{"formula": "strontium aluminum niobate", "sg": "Fm-3m, cubic", "xc": "B1WC", "calculated bandgap energy [eV]": 4.49}
{"formula": "silver indium telluride", "sg": "P3m1, trigonal", "xc": "HSE", "calculated bandgap energy [eV]": 0.00, "expt.": "AgInTe2 (chalcopyrite, I-42d): band gap = 0.95 eV (thermal gap at 0 K)"}
{"formula": "Hf3SnH", "sg": "Pm-3m, cubic", "xc": "HSE", "calculated bandgap energy [eV]": 0.00}
{"formula": "TaNbCo2Si2", "sg": "P-4m2, tetragonal", "case": "(001)-plane biaxial strain: +0.75%", "xc": "HSE", "remark": "doubtful: the step to a band edge, which was taken from another method's bands, may not hold here", "calculated bandgap energy [eV]": 1.67}